Computed values

Formula & Space group & Case & Functional & Calculated band gap [eV] \\
\hline
WTaSSe₃ & Pm, monoclinic & -1.5% uniaxial strain parallel to [100] & GGA-PBE & 0.00 \\